| Compound | Space group | Case | observed | Theory | Remark | Result |
|---|---|---|---|---|---|---|
| HfSi5N8 | Pm | +2.4% biaxial strain in the (001) plane | - | DFT (PBEsol) | - | directional harmonic mean hole mass ⟨1/mh*⟩⁻¹ 1.103 m_e; strain energy 13.95 meV per atom; ⟨σ∥⟩ (tension positive) 8.116 GPa |
| O2Ti(B) | - | +1% uniaxial strain along [010] | unstrained TiO2 (anatase, I41/amd): hole mass = 0.8 m_e (298 K) | DFT (PBE) | doubtful | directional harmonic mean hole mass ⟨1/mh*⟩⁻¹ 3.784 m_e |
| Al2AsGa2P3 | Fmm2, no. 42 | -1% uniaxial strain along [010] | - | rSCAN | - | directional harmonic mean hole mass ⟨1/mh*⟩⁻¹ 0.264 m_e |
| spinel N4Sn3 | - | at 9 GPa | - | GLLB-SC | doubtful | directional harmonic mean hole mass ⟨1/mh*⟩⁻¹ 1.254 m_e |
| BiHf2KO6 | Amm2, no. 38 | +1.5% biaxial strain in the (100) plane, other dimensions held | - | DFT (PBEsol) | - | directional harmonic mean hole mass ⟨1/mh*⟩⁻¹ 1.786 m_e; ⟨σ∥⟩ (tension positive) 4.644 GPa |
| Ba3Sn2 | P43212, no. 96 | -1.5% uniaxial strain along [001] | - | PBE+D3(BJ) | - | directional harmonic mean hole mass ⟨1/mh*⟩⁻¹ 0.838 m_e |
| Cl6InLiTl2 | P-3m1, no. 164 | - | - | DFT (PBE) | - | directional harmonic mean hole mass ⟨1/mh*⟩⁻¹ 2.059 m_e |
| InGa3Al2N6 | Cm | - | - | DFT (PBEsol) | doubtful | directional harmonic mean hole mass ⟨1/mh*⟩⁻¹ 0.637 m_e |
| ordered MoS1.75Se0.25 | P3m1, no. 156 | at 2 GPa | - | GFN1-xTB (tight binding) | doubtful: it relaxed to a cell whose proportions differ from the given one's by over 8% | directional harmonic mean hole mass ⟨1/mh*⟩⁻¹ 0.996 m_e |
| ClKO3 | Pnma, no. 62 | +6.75% shear strain between [001] and [100] | - | DFT (PBE) | doubtful | directional harmonic mean hole mass ⟨1/mh*⟩⁻¹ 6.564 m_e |
| ScPO4 | I-4 | +0.8% biaxial strain in the (001) plane | - | DFT (PBE) | doubtful | directional harmonic mean hole mass ⟨1/mh*⟩⁻¹ 2.070 m_e |
| Cl4CuGa | Cmmm, no. 65 | at 8 GPa | - | DFT (PBEsol) | doubtful | directional harmonic mean hole mass ⟨1/mh*⟩⁻¹ 1.852 m_e |
| MoSeTe | - | freestanding sheet, +1.5% uniaxial strain in its plane, at right angles to a shortest lattice vector | - | DFT (PBE) | - | directional harmonic mean hole mass ⟨1/mh*⟩⁻¹ 0.805 m_e; strain energy 1.991 meV per atom; σ2D (uniaxial, tensile positive) 1.301 N/m |
| MgPb3O4 | I4mm | +1.5% biaxial strain in the (001) plane | - | DFT-LDA | doubtful | directional harmonic mean hole mass ⟨1/mh*⟩⁻¹ 4.882 m_e |
| AlGa2N4Y | I-4, no. 82 | - | - | optB88-vdW | - | directional harmonic mean hole mass ⟨1/mh*⟩⁻¹ 1.759 m_e |
| LaO4Ta | P21/c, no. 14 | - | - | DFT (PBEsol) | doubtful | directional harmonic mean hole mass ⟨1/mh*⟩⁻¹ 2.515 m_e |
| K2O3Zr | Pnma, no. 62 | +4.5% shear strain between [001] and [010] | - | r2SCAN meta-GGA | - | directional harmonic mean hole mass ⟨1/mh*⟩⁻¹ 2.433 m_e; strain energy 2.238 meV per atom; shear stress τ 0.889 GPa |
| KO6ScSn2 | Amm2, no. 38 | - | - | mBJ | - | directional harmonic mean hole mass ⟨1/mh*⟩⁻¹ 1.971 m_e |
| AlB5N6 | P-62m | +1.5% uniaxial strain along [1-100] | - | GFN1-xTB (tight binding) | doubtful | directional harmonic mean hole mass ⟨1/mh*⟩⁻¹ 1.484 m_e |
| WSSe | - | sheet, +1.6% biaxial strain in its plane | - | LAK | - | directional harmonic mean hole mass ⟨1/mh*⟩⁻¹ 1.796 m_e; strain energy 7.915 meV per atom; mean in-plane 2D stress (positive = tensile) 2.525 N/m |
| B2LaS6Sc | R-3, no. 148 | on the lattice of LuScB2S6 | - | revTPSS | doubtful: the result may have an error that comes from the set-up or the analysis | directional harmonic mean hole mass ⟨1/mh*⟩⁻¹ 0.616 m_e |
| ClF4NPb4 | Cm, no. 8 | - | - | rVV10 | - | directional harmonic mean hole mass ⟨1/mh*⟩⁻¹ 3.298 m_e |
| Be5Cd3Hg3S12Zn | P31m, no. 157 | - | - | DFT (PBE) | - | directional harmonic mean hole mass ⟨1/mh*⟩⁻¹ 0.409 m_e |
| O6Sn2TiZr | Amm2, no. 38 | - | - | DFT (PBE) | - | directional harmonic mean hole mass ⟨1/mh*⟩⁻¹ 0.547 m_e |